Computed values

Crystal  Space group  Theory  Electron effective mass m* [mₑ]
LiCd2GaS4  I-42m  vdW-DF-C09  0.20